With PBEsol, we obtain for HfW$_{3}$Mo$_{2}$N$_{6}$ (P$\bar{3}$m1) (ε$_{biax}$ = +1% in the (0001) plane) a volume of 10 Å³ per atom.

With r2SCANh, we obtain for GaBN$_{2}$ (P3m1) a calculated smallest direct gap of 4.586 eV.

Calculations on Ni2TeCS2 (P21) (+1% biaxial strain in the (001) plane) with PET-OMat-S (machine-learned potential) yield a volume of 16 Å³ per atom.

Calculations on RuIr (P4/mmm) (shear strain of +2.25% between the [001] and [110] directions) with PBEsol yield a mean distance to the nearest neighbour of 2.656 Å, a shortest distance from Ir to its first shell of neighbours of 2.656 Å and a longest distance from Ir to its first shell of neighbours of 2.717 Å.

With REBO (force field), we obtain for a two-dimensional crystal of moly disulfide (MoS$_{2}$) (uniaxial strain of +1.6% in the sheet plane, transverse to the shortest primitive vector) (remark: without LO-TO splitting) a highest zone-center phonon frequency of 501 cm⁻¹.

Calculations on ordered In$_{0.5}$Ga$_{0.5}$Te (P4/mmm) with PBEsol yield a volume of 28 Å³ per atom.

With rigid-ion Morse (force field), we obtain for MgZnSc$_{4}$O$_{8}$ (F$\bar{4}$3m) (+1.2% [001] uniaxial strain) a volume of 12 Å³ per atom.

Calculations on tetragonal calcium dichloride (at 3 GPa) with WC yield a mean electron effective mass of 0.85 electron masses.

With r2SCAN, we obtain for SrPbGe$_{2}$O$_{6}$ (P4/mmm) (+2.25% [001] uniaxial strain) a volume of 11 Å³ per atom.

With PBE0@PBE, we obtain for GaAl$_{2}$P$_{2}$As (Imm2) (shear strain of +3% between the [001] and [100] directions) a calculated band gap of 2.6 eV.

With r2SCAN, we obtain for Sc4GaAlAs6 (P3m1) a hole mass (harmonic mean over directions) of 0.287 m_e.

Calculations on WC-type niobium(III) nitride (shear strain of +1.5% between the [0001] and [1$\bar{1}$00] directions) with PBEsol yield a mean distance to the nearest neighbour of 2.196 Å, a shortest distance from Nb to its first shell of neighbours of 2.196 Å and a longest distance from Nb to its first shell of neighbours of 2.229 Å.

Calculations on MnCoTe2S2 (Pm) (+3.6% biaxial strain in the (001) plane) with PBE (remark: doubtful) yield a lattice constant a of 5.248 Å, a lattice constant b of 3.805 Å, a lattice constant c of 5.959 Å, a density of 6.046 g/cm³, a mean distance to the nearest neighbour of 2.399 Å and a shortest distance from S to its first shell of neighbours of 2.297 Å.

Calculations on ordered Ge$_{0.2}$Si$_{0.8}$C (I$\bar{4}$) (-2% [110] uniaxial strain) with PBE yield a hole mass (harmonic mean over directions) of 0.487 m_e.

With r2SCAN, we obtain for SnGeSi2O8 (P2/m) a mean electron effective mass of 0.30 electron masses.

With PBE, we obtain for MnCoNi$_{2}$ (Pmmm) (in the unit cell of MnCoPt$_{2}$) a calculated band gap of 0.0 eV.

Calculations on Pb$_{2}$TiSnO$_{6}$ (P4mm) (-2.4% [001] uniaxial strain) with MACE-MPA-0 (machine-learned potential) yield a volume of 14 Å³ per atom.

With PBE+D3(BJ), we obtain for HfTiS4 (P2/m) (remark: doubtful: the gap is so narrow that the bands may be crossed or inverted) a calculated smallest direct gap of 0.300 eV.

Calculations on La$_{2}$NiLiSb$_{4}$ (P$\bar{4}$m2) (ε$_{biax}$ = +2% in the (100) plane) with MACE-MPA-0 (machine-learned potential) yield an energy relative to the unstrained cell of 6.655 meV/atom and a mean in-plane stress, positive in tension of 2.039 GPa.

With PBE, we obtain for Sr2GaTaO6 (I4/m) (+1% biaxial strain in the (001) plane) a mean electron effective mass of 1.39 electron masses.

With PBE, we obtain for TiSi5C6 (P31m) a volume of 11 Å³ per atom.

Calculations on Be$_{2}$RuPt (P4/mmm) (shear strain of +2.4% between the [100] and [001] directions) with PBEsol yield a lowest optical phonon at the zone centre (negative if imaginary) of 116.3 cm⁻¹.

With PBE, we obtain for ordered PbS$_{0.2}$Te$_{0.8}$ (I4/mmm) a hole mass (harmonic mean over directions) of 0.141 m_e.

Calculations on W$_{3}$VS$_{7}$Se (P3m1) with HSE06 yield a largest spin moment on one atom of 1.144 μB.